DFT results

Within PBEsol, Bi replacing Ge (site 4 of 5) in ordered Si$_{0.5}$Ge$_{0.5}$ (Cm, monoclinic) (doped with 10% bismuth) is found to have a cell length a of 13.12 angstrom, a unit-cell parameter b of 3.983 angstrom, a c-axis length of 9.679 angstrom, a ⟨d⟩ from the doped site to its 4 NNs of 2.703 angstrom and a relative change in mean atomic volume of 3.425 %.